Calculated properties

Formula, Symmetry, Case, Functional, Remark, Result
LaCoGa2, Cmcm, -, PET-OMat-S (machine-learned potential), -, lowest q = 0 optical phonon frequency ν_opt (minus sign if imaginary) 50.94 1/cm
C5H6O2, P21/c, at 4.5 GPa, r2SCAN+D3(BJ), without LO-TO splitting, highest Γ-point phonon frequency 3265 1/cm
Cs2PbHgCl6, Fm-3m, -1.2% uniaxial strain along [111], TASK, -, harmonic average of the effective mass of holes over crystal directions 0.501 m_0
NbHfSi4C6, Cm, -, MACE-MPA-0 (machine-learned potential), -, formation energy 0.01 eV/atom
C24H12, P21/c, -, rVV10, -, lowest q = 0 optical phonon frequency ν_opt (minus sign if imaginary) 38.81 1/cm
carbon dioxide-III, Cmce, -, HSE06+D3, doubtful: two programs disagree under rVV10, lattice parameter along the a axis 5.583 Å; lattice parameter b 4.969 Å
InIrPdCa2, Pnma, -, PET-OMat-S (machine-learned potential), -, aggregate shear-wave velocity V_S 1.984 km s⁻¹; Debye temperature (elastic) 233.0 K
NbAlCa2O6, Fm-3m, -, HSE06+BSE, -, ground-state direct-exciton binding energy 0.691 eV; RI at 589 nm (incl. excitons) 2.213